First-principles data

[r²SCAN+rVV10] Au₃SbSe₄ (P1̄, #2): total magnetic moment per atom = 0.0 μB/atom
[r²SCAN+U] Ni₃GeO₅ (R3̄m, #166) (remark: the magnetic order is undecided): total magnetic moment per atom = 0.1 μB/atom
[r²SCAN+U] BaSrTiF₆ (P2₁/c, #14) (remark: the magnetic order is undecided): total magnetic moment per atom = 0.2 μB/atom
[DFT-r2SCAN] GdSc₃O₆ (P6₃/m, #176): total magnetic moment per atom = 0.0 μB/atom